compound & symmetry & system & method & remark & result \\
\hline
Sn6SiC & #156 & +1.5% biaxial strain in (0001), no Poisson relaxation & r2SCAN & - & D(E) averaged from about 0.2 eV below to about 0.2 eV above EF 0.227 states/eV per atom; strain energy 4.518 meV per atom; mean in-plane stress (negative in compression) 1.688 GPa \\
CsHgBrCl2 & #11 & - & PBEsol+D3(BJ) & doubtful & direction-averaged hole mass mh (harmonic mean) 1.811 m_0 \\
Hf3PtS3Se5 & #156 & - & r2SCAN & - & average electron effective mass 0.58 m_0 \\
YNi3Au2 & #191 & - & MACE-MPA-0 (machine-learned potential) & - & lowest Γ-point phonon frequency excluding acoustic modes (imaginary reported as negative) 28.45 cm^-1 \\
Ba3Lu4O9 & #155 & [11-20]–[1-100] shear strain: +3.6% & PBEsol & - & strain energy 3.777 meV per atom; shear stress τ 2.118 GPa \\
V5Ge & Cmmm & - & HSE06 & - & D(E) averaged from about 0.4 eV below to about 0.4 eV above EF 0.609 states/eV per atom \\
SiZrCN & #160 & lattice fixed to that of AlZrCN & HSE06 & - & D(E) averaged from about 0.2 eV below to about 0.2 eV above EF 0.255 states/eV per atom; avg. Fermi velocity vF 6.502 10⁵ m/s \\
W2TiSi2C5 & R3m & - & optB86b-vdW & - & D(E) averaged from about 0.2 eV below to about 0.2 eV above EF 0.367 states/eV per atom \\
wurtzite ZnTe & - & - & WC & - & lowest Γ-point phonon frequency excluding acoustic modes (imaginary reported as negative) 39.29 cm^-1 \\
GaIn3As4 & P2/m & at 3 GPa & PBEsol & - & D(E) averaged from about 0.2 eV below to about 0.2 eV above EF 0.385 states/eV per atom \\
Ta2IrCo3 & R-3m & - & HISS & - & D(E) averaged from about 0.2 eV below to about 0.2 eV above EF 0.407 states/eV per atom; spin polarisation near the Fermi level 9.81 %; maximum local spin moment 1.930 Bohr magnetons \\
ordered IrCo2Al0.5Ga2.5 & #139 & - & PBEsol+SOC & - & D(E) averaged from about 0.4 eV below to about 0.4 eV above EF 0.472 states/eV per atom; maximum local spin moment 0.266 Bohr magnetons; maximum magnitude of the site-projected orbital moment 0.017 Bohr magnetons \\
La2PdNiSb2 & #187 & - & PBEsol & - & elastic stiffness coefficient c33 96.72 GPa; elastic stiffness coefficient c44 40.69 GPa; Poisson's ratio (Hill) 0.332; longitudinal acoustic velocity (polycrystalline average) 4.094 km s⁻¹; polycrystalline transverse sound velocity 2.054 km s⁻¹; θD from the mean sound velocity 238.4 K \\
AgCaCoH6 & #216 & - & r2SCAN & - & volume per atom 8.7 Å3/atom \\
ordered Mg0.25Cd0.75S & #156 & - & PBEsol & - & lowest Γ-point phonon frequency excluding acoustic modes (imaginary reported as negative) 34.87 cm^-1; orientation-averaged phonon thermal conductivity at 300 K 9.841 W m-1 K-1; phonon thermal conductivity κph in the plane normal to c at 300 K 11.15 W m-1 K-1; average lattice thermal conductivity of the isotopically pure crystal at 300 K 10.21 W m-1 K-1 \\
SrLa2S2H4 & #139 & lattice fixed to that of SrAc2S2H4 & PBEsol & without LO-TO splitting & highest Γ-point phonon frequency 946 cm^-1 \\
ordered Mg0.5Cd0.5Te0.5S0.5 & #8 & - & OFR2 & - & volume per atom 27.9 Å3/atom \\
SnHfSi2O8 & #10 & - & PBEsol & - & static dielectric constant κ 16.8 \\
TiAgCo4 & #216 & - & MACE-MPA-0 (machine-learned potential) & - & B0 176 GPa \\
Ir2PtNi & I-4m2 & on the lattice of Ir2CoNi & PBEsol & - & D(E) averaged from about 0.2 eV below to about 0.2 eV above EF 0.970 states/eV per atom; avg. Fermi velocity vF 4.011 10⁵ m/s; maximum local spin moment 0.000 Bohr magnetons \\
LaAlSe2 & Pmn21 & - & r2SCAN & - & volume per atom 24.5 Å3/atom \\
TiTaP & #59 & - & PBEsol & without LO-TO splitting & highest Γ-point phonon frequency 381 cm^-1 \\
ordered Cd0.4Hg0.6S0.2Se0.8 & #160 & - & Stillinger-Weber (force field) & - & Hill shear modulus 24.61 GPa; polycrystalline Young's modulus (Hill) 64.15 GPa; elastic stiffness coefficient c11 89.69 GPa; elastic stiffness coefficient c12 37.32 GPa; elastic stiffness coefficient c13 35.15 GPa; elastic stiffness coefficient c33 93.78 GPa \\
BaPt3Ge2 & #191 & - & PET-OMat-S (machine-learned potential) & doubtful: it relaxed to a cell whose proportions differ from the given one's by over 8% & B0 107 GPa \\
MgLa2GeO6 & C2/m & - & MACE-MPA-0 (machine-learned potential) & without LO-TO splitting & highest Γ-point phonon frequency 652 cm^-1 \\
H2InI3Br2 & #1 & - & PBEsol+D3(BJ) & doubtful & average electron effective mass 0.64 m_0 \\
Ca3Mg2Cu2As4 & #164 & lattice fixed to that of Sr3Mg2Cu2As4 & LDA+SOC & without LO-TO splitting & highest Γ-point phonon frequency 284 cm^-1 \\
VMoNi10 & #2 & - & MS1 & doubtful: it includes the strain energy of another functional's geometry & energy relative to the composition-weighted average of VNi5 and MoNi5 in their C2/m forms 0.984 meV per atom \\
W2TiMoSe8 & Pmm2 & +1.5% shear strain between [010] and [100] & MS-B86bl & - & computed VBM–CBM gap 0.00 eV \\
BeCdSSe & #25 & - & LDA & - & direction-averaged hole mass mh (harmonic mean) 0.331 m_0; Hill shear modulus 31.07 GPa; polycrystalline Young's modulus (Hill) 81.96 GPa; Poisson's ratio (Hill) 0.319; longitudinal acoustic velocity (polycrystalline average) 4.891 km s⁻¹ \\
HfVCN & #187 & - & r2SCAN & doubtful: two programs disagree under PBEsol & calculated density 10.26 g/cc \\
MgCdZn4S6 & #25 & - & PBEsol & - & lowest Γ-point phonon frequency excluding acoustic modes (imaginary reported as negative) 44.54 cm^-1; average high-frequency dielectric constant 5.778; orientation-averaged phonon thermal conductivity at 300 K 11.28 W m-1 K-1; average lattice thermal conductivity of the isotopically pure crystal at 300 K 11.81 W m-1 K-1; directionally averaged long-wavelength refractive index 2.404 \\